Calculated properties

clean W(110) compared with amorphous SiO2 with an OH density of 4.1 nm⁻², initial uptake of (cyclopentadienyl)tris(dimethylamido)hafnium after the inhibitor 1,2,4-triazole (100 Pa; a full layer wherever it stays), precursor at 10 Pa
functional: transition-state theory on r²SCAN+rVV10 (no better than guessing on published processes)
remark: this method missed its lab check on sticking probabilities; first steps on ideal surfaces, not a film's selectivity; one patch of a glass that a learned potential made; the slab has a lower form; this approach missed its lab check on selectivity; uptake on W(110) is rough
log10 uptake rate on W(110) minus log10 uptake rate on SiO2 at 150 °C: -5.2
log10 uptake rate on W(110) minus log10 uptake rate on SiO2 at 250 °C: -6.3
log10 uptake rate on W(110) minus log10 uptake rate on SiO2 at 350 °C: -7.0